First-principles data

## ordered LiScTe1.5Se0.5 [#160]
PET-OMat-S+D3(BJ) (machine-learned potential) results
remark: doubtful: the cell and its end members may not have kept one structure
mixing energy relative to LiScTe2 and LiScSe2 in the R3m structure: 4.585 meV per atom